Computed values

At the RPBE on r²SCAN geometries level, Pt substituting for Mo in amorphous Mo$_{2}$C (averaged over sites) (remark: not checked against measurements; a learned potential made the glass; sites were chosen for an easy hop of the host's atom) shows a migration energy for exchange with a neighbouring Mo vacancy of 0.69 eV.